Simulation summary

Within optB88-vdW//rev-vdW-DF2, Rh(100) with an adlayer of B atoms (1.16 nm² cell) is found to have a mean formation energy per adsorbate (0.9 per nm², against BH3(g) and H2(g)) of -2.10 eV, a mean formation energy per adsorbate (2.6 per nm², against BH3(g) and H2(g)) of -2.09 eV, a mean formation energy per adsorbate (5.2 per nm², against BH3(g) and H2(g)) of -1.98 eV and a mean formation energy per adsorbate (7.7 per nm², against BH3(g) and H2(g)) of -1.87 eV. Within rev-vdW-DF2, Ir(100) slab with a NH adsorbate layer (1.19 nm² cell) is found to have a mean formation energy per adsorbate (0.8 per nm², against NH3(g) and H2(g)) of -0.28 eV, a mean formation energy per adsorbate (3.4 per nm², against NH3(g) and H2(g)) of -0.25 eV, a mean formation energy per adsorbate (5.0 per nm², against NH3(g) and H2(g)) of -0.06 eV, a mean formation energy per adsorbate (6.7 per nm², against NH3(g) and H2(g)) of 0.04 eV, a mean formation energy per adsorbate (8.4 per nm², against NH3(g) and H2(g)) of 0.09 eV and a mean formation energy per adsorbate (10.1 per nm², against NH3(g) and H2(g)) of 0.14 eV. an Al-terminated Ni₂Al₃(101̄1) slab with adsorbed acac (1.21 nm² cell, acac: acetylacetonate) was studied in optB88-vdW//rev-vdW-DF2 (remark: not checked against measurements), where its mean formation energy per adsorbate (0.8 per nm², against CH4(g), H2O(g) and H2(g)) equals 1.80 eV, its mean formation energy per adsorbate (1.7 per nm², against CH4(g), H2O(g) and H2(g)) equals 1.76 eV, its mean formation energy per adsorbate (2.5 per nm², against CH4(g), H2O(g) and H2(g)) equals 1.84 eV and its mean formation energy per adsorbate (3.3 per nm², against CH4(g), H2O(g) and H2(g)) equals 2.23 eV. an adlayer of NH2 on Al-terminated D023-ZrAl3(110) (1.47 nm² cell) was studied in r2SCAN+rVV10//rev-vdW-DF2 (remark: not checked against measurements; the surface itself rearranges), where its mean formation energy per adsorbate (10.2 per nm², against NH3(g) and H2(g)) equals -0.84 eV. a layer of adsorbed N(CH₃)₂ on the Al/Cu-terminated (101) facet of θ-CuAl₂ (1.41 nm² cell) was studied in RPBE//rev-vdW-DF2 (remark: not checked against measurements), where its mean formation energy per adsorbate (0.7 per nm², against CH4(g), NH3(g) and H2(g)) equals 1.85 eV, its mean formation energy per adsorbate (1.4 per nm², against CH4(g), NH3(g) and H2(g)) equals 1.87 eV, its mean formation energy per adsorbate (2.1 per nm², against CH4(g), NH3(g) and H2(g)) equals 1.95 eV, its mean formation energy per adsorbate (2.8 per nm², against CH4(g), NH3(g) and H2(g)) equals 2.00 eV, its mean formation energy per adsorbate (3.6 per nm², against CH4(g), NH3(g) and H2(g)) equals 2.11 eV and its mean formation energy per adsorbate (4.3 per nm², against CH4(g), NH3(g) and H2(g)) equals 2.23 eV.